Calculated properties

[DFT-r2SCAN] cubic TiMnFeAl (F-43m, no. 216), Pb dopant on an Al site, on 1 of 8 sublattice sites (remark: doubtful): density of electronic states g(E) within roughly 0.4 eV on either side of the Fermi level = 0.566 states/eV per atom, near-EF spin polarization = -13.31 %, total spin magnetic moment of the cell = 33.8 μB, largest atomic spin magnetic moment = 3.422 μB
[DFT-r2SCAN] orthorhombic Sc4SeS3 (Cmmm, no. 65), neutral Se-site vacancy, calculated in a cell of 32 atoms: density of electronic states g(E) within roughly 0.4 eV on either side of the Fermi level = 0.499 states/eV per atom
[HLE17] cubic Fe2GaAl (Fm-3m, no. 225), neutral Fe-site vacancy, calculated in a cell of 32 atoms: density of electronic states g(E) within roughly 0.4 eV on either side of the Fermi level = 0.741 states/eV per atom, near-EF spin polarization = -55.97 %, total spin magnetic moment of the cell = 29.05 μB, largest atomic spin magnetic moment = 2.211 μB
[DFT-PBEsol] tetragonal Cu2RhTi2Al (I4/mmm, no. 139): density of electronic states g(E) within roughly 0.4 eV on either side of the Fermi level = 0.819 states/eV per atom